Computed values

r2SCAN+rVV10 run on EtOH adsorbed on AlN(10-10), with one OH on each top Al and one H on each top N, coverage 1.08 per nm², intact (remark: the surface is metastable, as it has a lower form) finished: shortest hydrogen bond (O-H···O), adsorbate H to acceptor = 1.64 Å, largest change in oxygen-hydrogen bond length on adsorption = 0.034 Å
r2SCAN+rVV10 run on WCl5 adsorbed on θ-TaN(0001), with a full layer of NH in the places of the next N, coverage 1.12 per nm², intact (remark: the program warned about an electronic state; an idealized termination) finished: N-H(surf)···Cl hydrogen bond length (shortest, H···Cl) = 2.51 Å, largest change in tungsten-chlorine bond length on adsorption = 0.072 Å